r2SCAN predicts that the (001) surface of KCrP2S7 (space group C2) (ending in half a plane of K over S) has a surface energy γ of 0.12 J m⁻².
r2SCAN gives the (001) facet of scheelite-type lithium scandium tetrafluoride (outermost layer 2 F, subsurface LiSc) a surface energy γ of 0.54 J m⁻².
r2SCAN gives the (110) facet of B2 InY (outermost layer InY, subsurface InY) a surface energy γ of 0.93 J m⁻².
r²SCAN+U gives the (01-12) facet of ilmenite-type manganese metastannate (outermost layer O, subsurface O and Mn) a surface energy γ of 1.29 J m⁻².
r2SCAN gives the (010) surface of BiMoO4 (space group Cmcm) (ending in half a plane of O over MoO) a surface energy γ of 1.24 J m⁻².
r2SCAN predicts that the (100) surface of ZrNi4In (space group F-43m) (ending in half a plane of Zr over 2 Ni) has a surface energy γ of 1.92 J m⁻².
r2SCAN gives the (101) facet of Ag2BaO2 (space group #141) (outermost layer half a plane of Ag, subsurface BaO) a surface energy γ of 0.78 J m⁻².
r²SCAN+rVV10 gives the (021) surface of ZrSe5 (space group Cmcm) (ending in half a plane of Se over Se) a surface energy γ of 0.30 J m⁻².
r2SCAN gives the (001) facet of AuPt3Mg4 (space group #123) (outermost layer half a plane of Au, subsurface Mg) a surface energy γ of 1.19 J m⁻².
r2SCAN predicts that the (10-11) facet of Ni4LaB (space group #191) (outermost layer half a plane of La, subsurface Ni) has a surface energy γ of 1.75 J m⁻².
r2SCAN gives the (101) surface of SmPdSn (space group Pnma) (ending in Sm over SmPdSn) a surface energy γ of 1.00 J m⁻².
r2SCAN gives the (11-20) facet of MoY6O12 (space group #148) (outermost layer Y, subsurface O) a surface energy γ of 1.28 J m⁻².
r2SCAN gives the (101) facet of yttrium thiophosphate (space group #142) (outermost layer 3 S, subsurface Y2S2 and 2 S) a surface energy γ of 0.26 J m⁻².
r2SCAN gives the (100) facet of TiNiSi-type SnPtLa (space group #62) (outermost layer La, subsurface Sn) a surface energy γ of 1.05 J m⁻².
r2SCAN gives the (110) facet of Al2Sr3P4 (space group #15) (outermost layer Sr, subsurface P) a surface energy γ of 0.82 J m⁻².
r2SCAN gives the (001) facet of Au4Sr2Ge3Si (space group #115) (outermost layer half a plane of Au, subsurface Ge) a surface energy γ of 0.98 J m⁻².